At the PBEsol+DMFT level, FeAu$_{3}$Cu [C2/c, monoclinic] shows a largest local d moment surviving at long times in the paramagnet of 2.680 Bohr magnetons and a maximum instantaneous local moment of a d shell of 2.810 Bohr magnetons.
According to PBEsol+DMFT, CoNi$_{4}$ [Immm, orthorhombic] has a largest local d moment surviving at long times in the paramagnet of 1.234 Bohr magnetons, a maximum instantaneous local moment of a d shell of 1.745 Bohr magnetons and a mass enhancement factor of 2.526.
According to PBEsol+DMFT, CoPd2Zn [P4mm] has a largest local d moment surviving at long times in the paramagnet of 1.521 Bohr magnetons, a maximum instantaneous local moment of a d shell of 1.795 Bohr magnetons and a mass enhancement factor of 6.567.
At the PBEsol+DMFT level, FeCoMn [Pnma, orthorhombic] shows a largest local d moment surviving at long times in the paramagnet of 0.391 Bohr magnetons, a maximum instantaneous local moment of a d shell of 2.093 Bohr magnetons and a mass enhancement factor of 1.537.